* monoclinic In2Te3Se2 (C2/m, #12): r2SCAN+rVV10 E_f -0.4 eV atom⁻¹